compound & symmetry & system & theory & calculated band gap [eV] & experiment \\
\hline
hübnerite (manganese(II) tungstate) & - & using the r2SCAN+U-optimized structure & mTASK & 2.8 & - \\
monoclinic Na₆OS₈Si₃ & P2₁/c & - & GGA-PBE & 3.3 & Na6OS8Si3 (monoclinic): band gap = 3.57 eV \\